Simulation summary

When Nb2Co5GaB2 (space group P4/mbm) is calculated with DFT (r2SCAN), the average atomic basin volume of niobium from Bader analysis is 12.7 Å^3, the average atomic basin volume of cobalt from Bader analysis is 11.2 Å^3, the average atomic basin volume of gallium from Bader analysis is 12.4 Å^3 and the average atomic basin volume of boron from Bader analysis is 7.9 Å^3. When V5S8 (space group C2/m) is calculated with DFT (r2SCAN), the average atomic basin volume of vanadium from Bader analysis is 9.3 Å^3 and the average atomic basin volume of sulfur from Bader analysis is 22.4 Å^3. We ran DFT (r2SCAN) on BaTb2PdO5 (space group P4/mbm) and found that its average atomic basin volume of barium from Bader analysis is 22.2 Å^3, its average atomic basin volume of terbium from Bader analysis is 13.2 Å^3, its average atomic basin volume of palladium from Bader analysis is 15.9 Å^3 and its average atomic basin volume of oxygen from Bader analysis is 12.3 Å^3. When Rb3TlO2 (space group Pmmn) is calculated with r²SCAN+rVV10, the average atomic basin volume of rubidium from Bader analysis is 28.5 Å^3, the average atomic basin volume of thallium from Bader analysis is 39.7 Å^3 and the average atomic basin volume of oxygen from Bader analysis is 18.4 Å^3. We ran DFT (r2SCAN) on Ga3AlP4 (space group P-43m) and found that its average atomic basin volume of gallium from Bader analysis is 14.8 Å^3, its average atomic basin volume of aluminum from Bader analysis is 6.3 Å^3 and its average atomic basin volume of phosphorus from Bader analysis is 28.1 Å^3. When Y2Sc3Pt2 (space group C2/m) is calculated with DFT (r2SCAN), the average atomic basin volume of yttrium from Bader analysis is 20.6 Å^3, the average atomic basin volume of scandium from Bader analysis is 16.8 Å^3 and the average atomic basin volume of platinum from Bader analysis is 36.5 Å^3. We ran r²SCAN+rVV10 on C8H34Al2N6O16P4 (space group P-1) and found that its average atomic basin volume of nitrogen from Bader analysis is 13.6 Å^3, its average atomic basin volume of hydrogen from Bader analysis is 4.2 Å^3, its average atomic basin volume of aluminum from Bader analysis is 3.5 Å^3, its average atomic basin volume of carbon from Bader analysis is 8.1 Å^3, its average atomic basin volume of phosphorus from Bader analysis is 2.8 Å^3 and its average atomic basin volume of oxygen from Bader analysis is 17.7 Å^3. When ErPtAs (space group P63/mmc) is calculated with DFT (r2SCAN), the average atomic basin volume of erbium from Bader analysis is 15.0 Å^3, the average atomic basin volume of platinum from Bader analysis is 23.2 Å^3 and the average atomic basin volume of arsenic from Bader analysis is 20.6 Å^3.